* orthorhombic InGaAsBi (space group Pmm2): DFT (PBE) D(E) averaged from about 0.4 eV below to about 0.4 eV above EF 0.148 states/eV per atom
* rhombohedral NbTiC2 (space group R-3m), Ta dopant on a Nb site, 1 in 7: rSCAN D(E) averaged from about 0.4 eV below to about 0.4 eV above EF 0.297 states/eV per atom
* trigonal ScGe2InTe5 (space group P3m1): rVV10 D(E) averaged from about 0.4 eV below to about 0.4 eV above EF 0.275 states/eV per atom
* monoclinic Cu5Sn2Te7 (space group C2): PBE+D3 D(E) averaged from about 0.4 eV below to about 0.4 eV above EF 0.291 states/eV per atom
* tetragonal ZrHfN2 (space group P4/mmm), Ta dopant on a Zr site, under -0.8% of biaxial strain in the (001) plane, 1 in 8: revPBE (remark: doubtful) D(E) averaged from about 0.4 eV below to about 0.4 eV above EF 0.291 states/eV per atom
* cubic MnHgO3 (space group Pm-3m): DFT (r2SCAN) (remark: doubtful) D(E) averaged from about 0.4 eV below to about 0.4 eV above EF 0.161 states/eV per atom, spin polarisation near the Fermi level 19.26 %
* In2CO (space group P-6m2), N substituting for C, 1 in 8: DFT (PBEsol) D(E) averaged from about 0.4 eV below to about 0.4 eV above EF 0.065 states/eV per atom
* monoclinic In5Au4Ag (space group Pm): DFT (PBEsol) D(E) averaged from about 0.4 eV below to about 0.4 eV above EF 0.330 states/eV per atom
* tetragonal Ta3Ti3C4N2 (space group P4mm), neutral missing N atom (next to 2 Ta and 4 Ti), 48-atom cell: DFT (PBE) D(E) averaged from about 0.4 eV below to about 0.4 eV above EF 0.362 states/eV per atom
* trigonal InBNSb (space group P3m1): TPSS D(E) averaged from about 0.4 eV below to about 0.4 eV above EF 0.148 states/eV per atom
* TiSnS3Te (space group P3m1), P substituting for S (site 3 of 3), under -0.5% of biaxial strain in the (0001) plane (on the ordered crystal's own axes), 16.7% P: DFT (r2SCAN) D(E) averaged from about 0.4 eV below to about 0.4 eV above EF 0.266 states/eV per atom
* Ag3Cu3In2 (space group Pmm2), Mg substituting for In (next to 4 Ag, 2 Cu and 6 In), 25% Mg: LAK D(E) averaged from about 0.4 eV below to about 0.4 eV above EF 0.299 states/eV per atom
* tetragonal Ni6CoMn (space group P4/mmm): DFT (PBEsol) D(E) averaged from about 0.4 eV below to about 0.4 eV above EF 1.200 states/eV per atom, spin polarisation near the Fermi level -43.18 %, largest single-site spin moment (m_max) 3.116 μ_B
* TaV4Cr (space group F-43m), neutral H interstitial, 24-atom cell: TPSS D(E) averaged from about 0.4 eV below to about 0.4 eV above EF 0.677 states/eV per atom
* monoclinic AgAuPd2 (space group P2/m), Zn dopant on a Pd site (next to 2 Ag, 4 Au and 6 Pd), 1 in 16: DFT (PBEsol) D(E) averaged from about 0.4 eV below to about 0.4 eV above EF 0.516 states/eV per atom
* orthorhombic Nb3AsP2 (space group Imm2): AM05 D(E) averaged from about 0.4 eV below to about 0.4 eV above EF 0.288 states/eV per atom
* orthorhombic Ir5Ru3 (space group Amm2): DFT (PBEsol) D(E) averaged from about 0.4 eV below to about 0.4 eV above EF 0.993 states/eV per atom
* Y3Pd4 (space group R-3), Au substituting for Pd (site 2 of 3), 1 in 16: r²SCAN+rVV10 D(E) averaged from about 0.4 eV below to about 0.4 eV above EF 0.517 states/eV per atom
* PdCuSi2Ge2 (space group R3m), Sb substituting for Si (10-fold site), 1 in 8: DFT (r2SCAN) D(E) averaged from about 0.4 eV below to about 0.4 eV above EF 0.327 states/eV per atom
* trigonal Nb3WS7Se (space group P3m1): PBE+D3(BJ) (remark: doubtful) D(E) averaged from about 0.4 eV below to about 0.4 eV above EF 0.531 states/eV per atom
* rock-salt TiC (space group Fm-3m): WC D(E) averaged from about 0.4 eV below to about 0.4 eV above EF 0.160 states/eV per atom
* tetragonal Zr2CN (space group P4/mmm), neutral missing Zr atom (next to 4 C and 2 N), 32-atom cell: DFT (r2SCAN) D(E) averaged from about 0.4 eV below to about 0.4 eV above EF 0.211 states/eV per atom
* TiHfCN (space group P4mm), B substituting for N (next to 1 Hf and 5 Ti), 1 in 8: DFT (r2SCAN) D(E) averaged from about 0.4 eV below to about 0.4 eV above EF 0.222 states/eV per atom
* monoclinic AlPt2Co3 (space group P2/m): LAK D(E) averaged from about 0.4 eV below to about 0.4 eV above EF 0.551 states/eV per atom, spin polarisation near the Fermi level -51.83 %, largest single-site spin moment (m_max) 2.206 μ_B
* trigonal GeSi8C3 (space group P3m1), neutral missing Si atom (site 8 of 8), 36-atom cell: GFN1-xTB (tight binding) D(E) averaged from about 0.4 eV below to about 0.4 eV above EF 0.189 states/eV per atom
* WMo2ReS8 (space group Pmm2), neutral Mo vacancy (site 1 of 2), 24-atom cell: PBE+D3(BJ) (remark: doubtful) D(E) averaged from about 0.4 eV below to about 0.4 eV above EF 0.560 states/eV per atom
* monoclinic CuBr2 (copper(II) bromide) (space group C2/m), under -0.8% of biaxial strain in the (001) plane: GFN1-xTB (tight binding) D(E) averaged from about 0.4 eV below to about 0.4 eV above EF 0.880 states/eV per atom
* trigonal PbGaIn2Sr2 (space group P3m1): PBE+D3 (remark: doubtful) D(E) averaged from about 0.4 eV below to about 0.4 eV above EF 0.452 states/eV per atom
* cubic PbGe (space group F-43m): DFT (LDA) D(E) averaged from about 0.4 eV below to about 0.4 eV above EF 0.109 states/eV per atom
* cubic Co2Hf (space group Fd-3m), neutral H interstitial, 24-atom cell: DFT (PBEsol) D(E) averaged from about 0.4 eV below to about 0.4 eV above EF 1.221 states/eV per atom, spin polarisation near the Fermi level -16.18 %, largest single-site spin moment (m_max) 0.434 μ_B
* AgSe (space group F-43m), neutral Ag vacancy, 32-atom cell: DFT (PBEsol) D(E) averaged from about 0.4 eV below to about 0.4 eV above EF 0.819 states/eV per atom
* monoclinic Sn2Cu3Ni3 (space group Pm): rVV10 D(E) averaged from about 0.4 eV below to about 0.4 eV above EF 0.519 states/eV per atom